With PBE0-D3(BJ)//ωB97X-D3(BJ), we obtain for the gas-phase formation of Al(C2H5)(NH2)2 and C2H6 from Al(C2H5)2(NH2) and NH3 by protonolysis (remark: the same calculation in ωB97M-V missed its lab check on activation energies) an enthalpic barrier at 298 K from infinitely separated reactants along the singlet reaction path of 19.8 kJ/mol. Calculations on the gas-phase addition reaction of RuOF4 with H2S giving Ru(OH)(SH)F4 with ωB97M-V//ωB97X-D3(BJ) (remark: not checked against measurements; spin-contaminated; a far lower saddle may exist) yield an activation enthalpy at 298 K relative to the separated reactants on the triplet surface of 92.7 kJ/mol.